formula; space group; system; method; result
SiCN₂; Pmn2₁; under biaxial strain of +3% in the (001) plane; optB88-vdW; "strain energy per atom 21.88 meV/atom; mean biaxial stress (tension positive) 11.31 GPa"
rock salt lead(II) selenide; Fm3̄m; under biaxial strain of -2.4% in the (110) plane; DFT-LDA; "strain energy per atom 11.51 meV/atom; mean biaxial stress (tension positive) -2.892 GPa"
2H-SiC; P63mc; +0.75% biaxial strain in the (11-20) plane; Tersoff (force field); "strain energy per atom 2.008 meV/atom; mean biaxial stress (tension positive) 4.199 GPa"
2H-aluminum nitride; -; strained +2.25% in shear between [0001] and [112̄0]; MEAM (force field); "strain energy per atom 1.134 meV/atom; shear component of the stress tensor 1.542 GPa"
zinc-blende SiGe; F-43m; +3.6% shear strain between [001] and [110]; Tersoff (force field); "strain energy per atom 5.982 meV/atom; shear component of the stress tensor 2.497 GPa"
LiNbO3-type MgTiO3; R3c; +2% biaxial strain in the (10-10) plane, other dimensions held; GGA-PBEsol; "strain energy per atom 9.268 meV/atom; mean biaxial stress (tension positive) 6.929 GPa"
Hg₄MgSe₄Te; I4̄m2; under biaxial strain of +2.4% in the (001) plane; r²SCAN; "strain energy per atom 3.924 meV/atom; mean biaxial stress (tension positive) 0.860 GPa"
CsRb₂InBr₄ (cesium rubidium indium bromide); P2/m; +3.6% uniaxial deformation along [010]; PET-MAD-S 1.6 (machine-learned potential); "strain energy per atom 2.263 meV/atom; σ (uniaxial, tension positive) 0.468 GPa"
TlK₂AsCl₆; R3; under biaxial strain of +0.8% in the (112̄0) plane; GGA-PBEsol; "strain energy per atom 0.260 meV/atom; mean biaxial stress (tension positive) 0.171 GPa"
Mg₂ZnO₃ (magnesium zinc oxide); I4/mmm; +1.6% uniaxial deformation along [001]; TM; "strain energy per atom 1.610 meV/atom; σ (uniaxial, tension positive) 3.539 GPa"
NiAs-type magnesium selenide; -; +3% (0001) biaxial strain, out-of-plane dimension fixed; LAK; "strain energy per atom 18.18 meV/atom; mean biaxial stress (tension positive) 4.418 GPa"
kesterite SnZnAg₂Te₄; -; under biaxial strain of +2.25% in the (001) plane; GGA-PBEsol; "strain energy per atom 4.283 meV/atom; mean biaxial stress (tension positive) 0.968 GPa"
BSe; R-3m; +1.6% biaxial strain in the (0001) plane, other dimensions held; PET-MAD-S 1.6+D3(BJ) (machine-learned potential); "strain energy per atom 6.436 meV/atom; mean biaxial stress (tension positive) 4.040 GPa"
InSbS₃; Cmc2₁; -2.4% uniaxial deformation along [010]; r2SCAN+D3(BJ); "strain energy per atom 1.767 meV/atom; σ (uniaxial, tension positive) -1.054 GPa"
BiSbAlS₄Br; Cm; -2.4% (001) biaxial strain, out-of-plane dimension fixed; rVV10; "strain energy per atom 10.33 meV/atom; mean biaxial stress (tension positive) -3.030 GPa"
Sc₂C (discandium carbide); P3̄m1; under biaxial strain of +1% in the (0001) plane; PET-OMat-S (machine-learned potential); "strain energy per atom 2.469 meV/atom; mean biaxial stress (tension positive) 2.171 GPa"
Ba2ZrTiN4; P4mm; +2.4% biaxial strain in the (001) plane; MACE-MPA-0 (machine-learned potential); "strain energy per atom 12.51 meV/atom; mean biaxial stress (tension positive) 4.654 GPa"
ZrTiS₆ (zirconium titanium sulfide); Pm; strained +5.4% in shear between [010] and [001]; optB86b-vdW; "strain energy per atom 3.617 meV/atom; shear component of the stress tensor 1.053 GPa"
wurtzite InAs; P63mc; +0.8% uniaxial strain along [0001]; vdW-DF2; "strain energy per atom 0.422 meV/atom; σ (uniaxial, tension positive) 0.573 GPa"
GeSi₃; Cmcm; under biaxial strain of -1.5% in the (001) plane; DFT-LDA; "strain energy per atom 5.916 meV/atom; mean biaxial stress (tension positive) -3.120 GPa"
Ga4C3; R-3m; -0.8% biaxial strain in the (0001) plane; GGA-PBEsol; "strain energy per atom 2.049 meV/atom; mean biaxial stress (tension positive) -3.401 GPa"
GaAl₂As₃ (gallium aluminum arsenide); I4̄m2; under uniaxial strain of +2% in the [001] direction, other dimensions fixed; GFN1-xTB (tight binding); "strain energy per atom 2.356 meV/atom; σ (uniaxial, tension positive) 1.672 GPa"
ZnS (zinc(II) sulfide); R3m; +4.5% (0001) biaxial strain, out-of-plane dimension fixed; GGA-PBEsol; "strain energy per atom 41.13 meV/atom; mean biaxial stress (tension positive) 6.893 GPa"
Ni-In compound NiIn₂; Fm3̄m; +2% (001) biaxial strain, out-of-plane dimension fixed; SevenNet-l3i5 (machine-learned potential); "strain energy per atom 8.101 meV/atom; mean biaxial stress (tension positive) 3.031 GPa"